Within harmonic transition-state theory on rev-vdW-DF2, scission of surface-bound CCHCHCHCCHCHC into surface-bound CHCHCHC and CCHCHC on Rh(111) predosed with O to 6.0 atoms/nm² (surface cell area 1.01 nm²) (remark: this method missed its lab check on clean surfaces' barriers; the layer rearranges into a higher form than its reference, and a lower one may exist) is found to have a log10 of the forward rate constant in s⁻¹ at 200 °C of 1.3, a log10 of the forward rate constant in s⁻¹ at 300 °C of 3.4 and a log10 of the forward rate constant in s⁻¹ at 400 °C of 4.9.
Within dielectric-dependent r²SCAN hybrid on r²SCAN geometries, Nb dopant on the Si sublattice at the C core of the 90° Shockley partial on the basal plane in silicon carbide (P63mc, No. 186) (4H polytype, Burgers vector 1/3⟨1-100⟩, line along ⟨11-20⟩, glide plane (0001), core structure: glide set, with the double-period reconstruction, one defect per 12.3 Å of line) (remark: the same calculation in r2SCAN missed its lab check in Si) is found to have a segregation energy from the bulk (charge state +1) to the dislocation core (charge state -1), Fermi level at mid-gap, sign chosen so that positive means attraction of 1.41 eV.
Within r²SCAN on r²SCAN+rVV10 geometries, an S atom (in Cl2S, which has no bond to the surface; bonded to 2 Cl) of reacted SOCl2 (split into Cl2S (with no bond to the surface) and O (on Si)) on Si(100)-(2×1), with one OH and one H on each dimer, and every OH on the same side of the row (coverage 0.85 per nm²) (remark: the surface is metastable, as it has a lower form; other products may be lower) is found to have a Bader atomic charge q(S) in the electronic ground state of 0.47 e.
Ca_Hf–C_O in monoclinic hafnium dioxide (ground-state configuration in each charge state) was studied in r2SCAN (remark: the pair may not be bound; its two charges lie on unlike sites or axes; not checked against measurements), where its (-/3-) transition level above the valence band equals 2.91 eV, its pressure coefficient of the energy separation from the VBM up to the (-1/-3) level equals 18 meV/GPa and its pressure coefficient of the (-1/-3) transition level relative to the conduction band, as depth below the CBM equals -13 meV/GPa.
Within HSE06 on r²SCAN+rVV10 geometries, HfO2 (polar orthorhombic, No. 29) doped with Sr and Nb on 6.25% and 12.5% of the cation sites respectively (fully relaxed, one Hf26Nb4Sr2O64 SQS, lowest unconstrained polarization switching pathway found for 32 f.u.) is found to have a theoretical bandgap (at the transition state) of 4.54 eV.
Within r²SCAN+rVV10, an m-ZrO2 (-111) slab in vacuum (P21/c, 6 cation layers) (2×1 cell, bare, 2 Y on Zr sites and 1 O vacancy per 89 Å² cell, dopants in the middle layers) (remark: not checked against measurements; the k-mesh can miss a band edge) is found to have an ionization energy of the surface with the higher vacuum level of 6.85 eV, an ionization potential (IP) at the face with the lower vacuum level of 6.71 eV, an E_vac − E_CBM at the surface with the higher vacuum level of 3.05 eV, an EA (lower-vacuum-level face) of 2.90 eV and a theoretical bandgap (counting any surface states) of 3.81 eV.
Within optB86b-vdW on r²SCAN geometries, Ga_N in ditantalum nitride (P-31m, No. 162) (most stable of the symmetry-inequivalent sites) (remark: not checked against measurements) is found to have an E_sol(Ga) vs. bulk Ga and N2 of 6.57 eV.
Within r²SCAN ΔSCF, the O atom (of those within 4 Å) whose 1s level changes most at interstitial H (charge -1) in In-Ga-Zn oxide (amorphous, 1:1:2 metal atomic ratio) (remark: not checked against measurements; a learned potential made the glass; without the cell's charged background, about 0.2 eV higher per unit of positive charge; some sites include a lasting rearrangement of the glass; most sites probably have a lower form) is found to have a mean O 1s core-level binding-energy shift over 33 sites (relative to the O mean in the defect-free film) of -0.29 eV, an O 1s core-level binding energy shift relative to the O average in the defect-free film (minimum over 33 sites) of -1.04 eV, a XPS binding-energy shift of O 1s from the oxygen average in the defect-free film (highest value among 33 sites) of 0.45 eV, an average O 1s BE shift for the 4 sites with 2 In and 1 Ga nearest neighbors (vs. the O mean in the defect-free film) of -0.53 eV and a mean O 1s core-level binding-energy shift over the 3 sites bonded to 2 In, 1 Ga and 1 Zn (relative to the O mean in the defect-free film) of -0.36 eV.
The reaction C(CH3)3* → H* + CH2C(CH3)2(g) (β-hydride elimination; the group's β H atom goes to a surface Sb atom that is bonded to its site) at two bonded surface atoms (Ga-C(CH3)3 and bare Sb) on otherwise clean GaSb(110) (1.58 nm² cell) was studied in r²SCAN+rVV10 (remark: not checked against measurements), where its reaction energy with products at infinite separation equals 1.38 eV, its reaction energy ΔE before by-product desorption, products adsorbed equals 1.28 eV and its ΔE_des of the gaseous product equals 0.10 eV.
Within optB88-vdW on rev-vdW-DF2 geometries, an ordered monolayer of the phosphonic acid C2H7O3P (R-PO(OH)2 → RPO3H* + ½ H2, R = ethyl) on bare Ni(111) (3.21 molecules per nm², 1 per cell) (remark: this kind of calculation missed its lab check; such changes were mostly too negative; noisy by about 0.05 eV) is found to have an overlayer-induced change in work function ΔW of -1.33 eV.
The reaction La-O-H* + Zr(NMe2)4 → La-O-Zr(NMe2)3* + HNMe2 (next cycle's ligand exchange; following O-H* + LaCp3 → O-La(C5H5)2* + CpH and then O-La(C5H5)2* + H2O → O-La(C5H5)(OH)* + CpH and then O-La(C5H5)(OH)* + H2O → O-La(OH)2* + CpH; the grafted La is bonded to two O and two OH of the surface) on α-cristobalite SiO2(101) with a single-silanol density of 4.9 nm⁻² (1.63 nm² supercell) was studied in r²SCAN+rVV10 (remark: the starting surface has a lower form; charges from the smooth valence density), where its AIM charge of the reacting O atom in the transition structure equals -1.32 e, its AIM charge of the reacting H atom in the transition structure equals 0.59 e, its AIM charge of the reacting Zr atom in the transition structure equals 2.41 e and its AIM charge of the reacting N atom in the transition structure equals -1.28 e.
a rearranged form of fluorinated α-Al2O3(1-102), with terminal F and bridging F, after adsorbing 6.6 HF per nm² (1.22 nm² surface cell) was studied in r²SCAN+rVV10 (remark: a rebuilt layer, which a real surface needn't reach), where its mean Bader atomic charge of added F coordinated to 1 Al and 1 H equals -0.81 e, its mean F-Al bond length for added F bonded to 1 Al and 1 H equals 1.803 Å and its mean F-H bond length for added F bonded to 1 Al and 1 H equals 1.136 Å.